| Formula | Symmetry | Method | Result |
|---|---|---|---|
| K2TlNi3F12 | R-3m | r2SCAN+U | mean Bader charge (K) 0.94 e; mean Bader charge (Tl) 1.93 e; mean Bader charge (Ni) 1.60 e; mean Bader charge (F) -0.72 e |
| La2B3C2 | Cmmm | r2SCAN meta-GGA | mean Bader charge (La) 1.54 e; mean Bader charge (B) 0.70 e; mean Bader charge (C) -2.59 e |
| K3Cr2Br9 | P63/m | r2SCAN+U+rVV10 | mean Bader charge (K) 0.87 e; mean Bader charge (Cr) 1.47 e; mean Bader charge (Br) -0.62 e |
| MgCm2IrO6 | P21/c | r2SCAN meta-GGA | mean Bader charge (Mg) 1.76 e; mean Bader charge (Cm) 2.13 e; mean Bader charge (Ir) 1.67 e; mean Bader charge (O) -1.28 e |
| Er2Pd2In | P4/mbm | r2SCAN meta-GGA | mean Bader charge (Er) 1.59 e; mean Bader charge (Pd) -1.35 e; mean Bader charge (In) -0.48 e |
| Y3Ru2Rh | Cmmm | r2SCAN meta-GGA | mean Bader charge (Y) 1.54 e; mean Bader charge (Ru) -1.54 e; mean Bader charge (Rh) -1.52 e |
| PtCuZn3 | C2/c | r2SCAN meta-GGA | mean Bader charge (Pt) -1.06 e; mean Bader charge (Cu) 0.03 e; mean Bader charge (Zn) 0.34 e |
| KPuTiO6 | P-31c | r2SCAN+U | mean Bader charge (K) 0.90 e; mean Bader charge (Pu) 2.75 e; mean Bader charge (Ti) 2.34 e; mean Bader charge (O) -1.00 e |